First-principles data

orthorhombic Mg₂NbRh₂ [Cmmm, #65]; r2SCAN meta-GGA; absorption of a small sphere in water (400 to 700 nm): 15 μm²/μm³; absorption of a small sphere in water (700 to 1350 nm): 3.7 μm²/μm³
monoclinic AuGeTe₃ [C2/m, #12]; r2SCAN+rVV10; absorption of a small sphere in water (400 to 700 nm): 15 μm²/μm³; absorption of a small sphere in water (700 to 1350 nm): 4.9 μm²/μm³
monoclinic LaMg₃Sn₂ [C2/m, #12]; r2SCAN meta-GGA; absorption of a small sphere in water (400 to 700 nm): 12 μm²/μm³; absorption of a small sphere in water (700 to 1350 nm): 5.0 μm²/μm³
Nb14PdPt [Cmmm]; r2SCAN meta-GGA; absorption of a small sphere in water (400 to 700 nm): 13 μm²/μm³; absorption of a small sphere in water (700 to 1350 nm): 3.0 μm²/μm³
NbPd9Ga2 [P4/mmm]; r2SCAN meta-GGA; absorption of a small sphere in water (400 to 700 nm): 11 μm²/μm³; absorption of a small sphere in water (700 to 1350 nm): 2.8 μm²/μm³
orthorhombic TaNi₂Sb₂ [Pnma, #62]; r2SCAN+rVV10; absorption of a small sphere in water (400 to 700 nm): 9.4 μm²/μm³; absorption of a small sphere in water (700 to 1350 nm): 5.0 μm²/μm³
hexagonal YAuSi [P6₃/mmc, #194]; r2SCAN meta-GGA; absorption of a small sphere in water (400 to 700 nm): 22 μm²/μm³; absorption of a small sphere in water (700 to 1350 nm): 6.3 μm²/μm³
tetragonal Y₂Ir₄CuP₃ [P4̄m2, #115]; r2SCAN meta-GGA; absorption of a small sphere in water (400 to 700 nm): 13 μm²/μm³; absorption of a small sphere in water (700 to 1350 nm): 4.8 μm²/μm³
hexagonal Ag₆AuSn [P6̄m2, #187]; r2SCAN meta-GGA; absorption of a small sphere in water (400 to 700 nm): 19 μm²/μm³; absorption of a small sphere in water (700 to 1350 nm): 2.0 μm²/μm³
MgScTa2N4 [P2/m]; r2SCAN meta-GGA; absorption of a small sphere in water (400 to 700 nm): 37 μm²/μm³; absorption of a small sphere in water (700 to 1350 nm): 5.8 μm²/μm³
rhombohedral CaMg₂Cu₉ [R3̄m, #166]; r2SCAN meta-GGA; absorption of a small sphere in water (400 to 700 nm): 23 μm²/μm³; absorption of a small sphere in water (700 to 1350 nm): 1.8 μm²/μm³
Pd3AgAu2 [Cmmm]; r2SCAN meta-GGA; absorption of a small sphere in water (400 to 700 nm): 20 μm²/μm³; absorption of a small sphere in water (700 to 1350 nm): 5.5 μm²/μm³